DFT results

[PBEsol+SOC] B-diniobium pentoxide, Gd_Nb defect, 1 in every 8 substituted: net spin moment of the cell = 4.957 μB, largest spin moment on one atom = 6.658 μB, largest orbital moment on one atom, in size = 0.028 μB
[DFT-r2SCAN] BaNiGe, (001) film, about 8 Å thick (on the ordered crystal's own axes): computed band gap = 0.00 eV
[DFT-r2SCAN] ZnGa2GeO6 (space group P-3m1), Se_O defect (next to 3 Ga), 1 in every 24 substituted (remark: doubtful): lattice constant c = 15.65 Å
[HSE12] cubic zinc dioxide(001) surface, 7.3 Å thick: ionization potential = 6.39 eV
[r²SCAN+D3(BJ)-ATM] Sc3GaAlN5(010) surface (space group Imm2), 4.4 Å thick: ionization potential = 4.03 eV
[DFT-r2SCAN] Pt2S2SeTe (space group Cm), Cr_Pt defect (next to 1 S, 2 Se and 3 Te), 1 in every 12 substituted (remark: doubtful: it includes the strain energy of another functional's geometry): substitution energy = -0.27 eV
[DFT (LDA)] Ga6Te2Se3S (space group Cm), atomically thin sheet, 2 layers thick (remark: doubtful): ionization potential = 5.71 eV
[DFT-PBEsol] Ti4AuZnC2 (space group P-6m2), Sn_Zn defect, 1 in every 4 substituted: density of states within about 0.4 eV of the Fermi level = 0.651 states/eV per atom
[DFT (LDA)] CoRe2O8 (space group P-3m1), atomically thin sheet, 1 ML (remark: doubtful: it includes the strain energy of another functional's geometry): energy of formation = -1.62 eV per atom
[PET-OMAD-S (machine-learned potential)] BaLa2Ru6Sb6 (space group Fmmm): bulk modulus = 101 GPa
[DFT-HSE06] In3Al3P5Sb (space group Cm), V_Al⁰ defect (next to 4 P), 36-atom simulation cell (remark: doubtful: a missing or small moment may come from starting with too little spin, or none): computed widest gap near the Fermi level = 1.403 eV, computed gap between filled and empty levels = 0.000 eV
[DFT-PBEsol] Fe4PdNi7(001) surface (space group P-1), 6.1 Å thick: surface energy = 2.48 J/m²